Computed values

We ran r²SCAN on trigonal Mo1 P2 V1 in P3m1 and found that its density of states within about 0.4 eV of the Fermi level is 0.495 states/eV per atom and its energy relative to the P63/mmc order is 52.86 meV/atom.

We ran GGA-PBEsol on trigonal Bi1 Ir1 La1 O6 in P-31c and found that its density of states within about 0.4 eV of the Fermi level is 0.436 states/eV per atom, its spin polarisation near the Fermi level is -24.60 % and its largest spin moment on one atom is 0.584 μB.

When rhombohedral Co3 Nb2 Zn2 in R-3m (no spin) is calculated with r²SCAN-L, the density of states within about 0.4 eV of the Fermi level is 0.645 states/eV per atom and the energy relative to the ferromagnetic start is 84.97 meV per Co atom.

When CoPtCuAl3 in Cmmm is calculated with SG4, the density of states within about 0.4 eV of the Fermi level is 0.409 states/eV per atom.

When orthorhombic C2 Hf1 N5 Nb6 in Imm2 (at 4 GPa) is calculated with HSE, the density of states within about 0.4 eV of the Fermi level is 0.335 states/eV per atom.

When tetragonal Fe1 Mo1 P2 Sr1 in I-4m2 (spins parallel) is calculated with GGA-PBEsol, the density of states within about 0.4 eV of the Fermi level is 0.711 states/eV per atom, the spin polarisation near the Fermi level is -25.86 % and the largest spin moment on one atom is 1.732 μB.

We ran GGA-PBEsol on MgSiB4 in Immm and found that its density of states within about 0.4 eV of the Fermi level is 0.154 states/eV per atom and its energy relative to the P6/mmm order is -12.69 meV/atom.

We ran r²SCAN on orthorhombic Hf1 Ir2 O8 V1 in C222 and found that its density of states within about 0.4 eV of the Fermi level is 0.443 states/eV per atom.